| compound | case | method | remark | result |
|---|---|---|---|---|
| the gas-phase dissociative electron attachment e⁻ + YHCl2 → YCl2⁻ + H | - | r2SCAN-D4//ωB97X-D3(BJ) | not checked against measurements | 0 K thermochemical limit for the reaction 1.74 eV |
| clean (100) surface of TiN | H2O adsorbed on a full inhibitor layer of acetic acid (bound by AcOH → C2H3O2* + ½ H2; 5.6 per nm²), lateral cell area: 1.78 nm² | r2SCAN+rVV10 | this method missed its lab check on layers' densities and losses | energy change on adsorption of the intact molecule (negative if bound) -0.74 eV |
| Si2H6 on W(110) bearing a (2×1) half layer of O at threefold sites | molecularly adsorbed at 0.88 per nm² | r2SCAN+rVV10 | at best metastable, as a reacted form is lower in r2SCAN+rVV10 | deformation energy of the surface 0.11 eV; adsorbate contribution to the deformation energy 0.12 eV; adsorbate-surface interaction energy E_int at the adsorbed geometry -0.82 eV; E_ads,nl (nonlocal dispersion part of the adsorption energy) -0.36 eV |
| the reaction SiBr4* → SiBr3* + Br* on Si-terminated Mo3Si(110) | - | rev-vdW-DF2 | DFT didn't follow the whole path | TS Si···Br distance (bond cleavage) 2.37 Å; magnitude of the TS imaginary frequency with the slab atoms held fixed 60 1/cm; q_Bader(ads) at the TS -0.24 e; ZPVE correction to the forward barrier height -0.02 eV |
| gas-phase dissociation WO2(NEtMe)2⁺ → WO(NEtMe)2⁺ + O | - | ωB97M-V//ωB97X-D3(BJ) | not checked against measurements | 0 K dissociation energy 5.32 eV |
| 3C-SiC | V_Si–V_C pair, 3C polytype, charge +1, spin 3/2, about C3v symmetry, nucleus: Si with 4 C at 1.85 to 1.89 Å, 1.85 Å from the atom with the most spin, mean of 3 alike | DD-PBE0 on HSE06 geometries | a state with opposed spins is lower; not HSE06's ground state; the isotropic part lacks core polarization | isotropic hyperfine constant a(²⁹Si) 10.1 MHz; axial spin-dipolar term b of the ²⁹Si A-tensor (A∥ = a_iso + 2b) 0.08 MHz |
| one added water molecule (whole or as two hydroxyls) in amorphous In-Zn oxide (In:Zn = 2:1) | at a site beside a void where it rests at charge 0 as two hydroxyls, with O bonded to Zn at 2.05 Å, In at 2.16 Å, In at 2.22 Å, and O bonded to Zn at 1.93 Å, In at 2.12 Å, Fermi level at the conduction band minimum, against water vapour | HSE | a learned potential made the glass; not checked against measurements, and a related check on crystals missed; without dispersion; one site in one model | charged-state formation energy (q = 0) -0.96 eV |
| 5-layer stack of MoS2 in AbA BcB CaC AbA BaB stacking | site letters run upward through the stack, cations lowercase and anions uppercase | HSE06 on r2SCAN+rVV10 geometries | not checked against measurements | E_VBM(Γ) − E_vac (top side) -5.798 eV; VBM weight on layer 1 from the bottom 2 %; VBM weight on layer 2 from the bottom 13 %; VBM weight on layer 3 from the bottom 36 %; VBM weight on layer 4 from the bottom 39 %; VBM weight on layer 5 from the bottom 10 % |